First-principles data

| Crystal | System | Functional | Remark | Result |
|---|---|---|---|---|
| gaseous IrF | name: iridium monofluoride | binary-encounter-Bethe (BEB) theory on Hartree-Fock orbitals with an ωB97M-V threshold | not checked against measurements; its ionization threshold is unsure | electron-impact ionization rate constant (Maxwellian EEDF, T_e = 2 eV) 2.3e-16 m³/s; electron-impact ionization rate constant (Maxwellian EEDF, T_e = 3 eV) 1.7e-15 m³/s; electron-impact ionization rate constant (Maxwellian EEDF, T_e = 5 eV) 1e-14 m³/s; electron-impact ionization rate constant (Maxwellian EEDF, T_e = 10 eV) 5e-14 m³/s |
| gaseous CoBr(CO)3 | name: bromotricarbonylcobalt | binary-encounter-Bethe (BEB) theory on G0W0 levels//ωB97X-D3(BJ) | not checked against measurements; a ground state's spin is unsure | electron-impact ionization rate constant (Maxwellian EEDF, T_e = 2 eV) 5.3e-16 m³/s; electron-impact ionization rate constant (Maxwellian EEDF, T_e = 3 eV) 3.6e-15 m³/s; electron-impact ionization rate constant (Maxwellian EEDF, T_e = 5 eV) 2.1e-14 m³/s; electron-impact ionization rate constant (Maxwellian EEDF, T_e = 10 eV) 1e-13 m³/s |
| gaseous RuH(CO)2 | name: dicarbonylhydridoruthenium | binary-encounter-Bethe (BEB) theory on Hartree-Fock orbitals with an ωB97M-V threshold | not checked against measurements | electron-impact ionization rate constant (Maxwellian EEDF, T_e = 2 eV) 5.7e-16 m³/s; electron-impact ionization rate constant (Maxwellian EEDF, T_e = 3 eV) 3.5e-15 m³/s |
| gaseous BF(NH3) | name: amminefluoroboron | binary-encounter-Bethe (BEB) theory on G0W0 levels//ωB97X-D3(BJ) | not checked against measurements | electron-impact ionization rate constant (Maxwellian EEDF, T_e = 2 eV) 1.7e-16 m³/s; electron-impact ionization rate constant (Maxwellian EEDF, T_e = 3 eV) 1.3e-15 m³/s; electron-impact ionization rate constant (Maxwellian EEDF, T_e = 5 eV) 8e-15 m³/s; electron-impact ionization rate constant (Maxwellian EEDF, T_e = 10 eV) 4.2e-14 m³/s |
| gaseous Si(OMe)3(StBu) | name: (tert-butanethiolato)trimethoxysilane | binary-encounter-Bethe (BEB) theory on G0W0 levels//ωB97X-D3(BJ) | not checked against measurements | electron-impact ionization rate constant (Maxwellian EEDF, T_e = 2 eV) 7.2e-16 m³/s; electron-impact ionization rate constant (Maxwellian EEDF, T_e = 3 eV) 6e-15 m³/s; electron-impact ionization rate constant (Maxwellian EEDF, T_e = 5 eV) 4.1e-14 m³/s; electron-impact ionization rate constant (Maxwellian EEDF, T_e = 10 eV) 2.2e-13 m³/s |
| gaseous AlMe2(NC4H8) | name: dimethyl(pyrrolidino)aluminium | binary-encounter-Bethe (BEB) theory on Hartree-Fock orbitals with an ωB97M-V threshold | not checked against measurements | electron-impact ionization rate constant (Maxwellian EEDF, T_e = 2 eV) 6.1e-16 m³/s; electron-impact ionization rate constant (Maxwellian EEDF, T_e = 3 eV) 4.4e-15 m³/s; electron-impact ionization rate constant (Maxwellian EEDF, T_e = 5 eV) 2.8e-14 m³/s; electron-impact ionization rate constant (Maxwellian EEDF, T_e = 10 eV) 1.5e-13 m³/s |
| gaseous SiMe3(OtBu) | name: (tert-butoxy)trimethylsilane | binary-encounter-Bethe (BEB) theory on G0W0 levels//ωB97X-D3(BJ) | not checked against measurements | electron-impact ionization rate constant (Maxwellian EEDF, T_e = 2 eV) 4.3e-16 m³/s; electron-impact ionization rate constant (Maxwellian EEDF, T_e = 3 eV) 4.2e-15 m³/s; electron-impact ionization rate constant (Maxwellian EEDF, T_e = 5 eV) 3.1e-14 m³/s; electron-impact ionization rate constant (Maxwellian EEDF, T_e = 10 eV) 1.7e-13 m³/s |
| gaseous n-C3F7 | name: heptafluoropropyl radical | binary-encounter-Bethe (BEB) theory on G0W0 levels//ωB97X-D3(BJ) | not checked against measurements | electron-impact ionization rate constant (Maxwellian EEDF, T_e = 2 eV) 4e-17 m³/s; electron-impact ionization rate constant (Maxwellian EEDF, T_e = 3 eV) 5.1e-16 m³/s; electron-impact ionization rate constant (Maxwellian EEDF, T_e = 5 eV) 5.5e-15 m³/s; electron-impact ionization rate constant (Maxwellian EEDF, T_e = 10 eV) 4.6e-14 m³/s |